DFT results

formula & space group & case & functional & remark & isotropic ²⁷Al hyperfine coupling a [MHz] & axial ²⁷Al hyperfine coupling b (A∥ = a + 2b) [MHz] \\
\hline
wurtzite aluminum nitride & P6_3mc & Hf(Al)-N(i) complex, charge +1, spin 1/2, about C1 symmetry, nucleus: Al with 4 N at 1.86 to 1.89 Å, 5.21 Å from the atom with the most spin & r²SCAN on HSE06 geometries & the isotropic part lacks core polarization & 6.95 & 0.95 \\
corundum (alumina) & - & point defect Ir(Al), charge +3, spin 3/2, about C3 symmetry, nucleus: Al with 6 O at 1.78 to 2.15 Å, 2.79 Å from the atom with the most spin & PBEsol on HSE06 geometries & the isotropic part lacks core polarization & 0.26 & 0.71 \\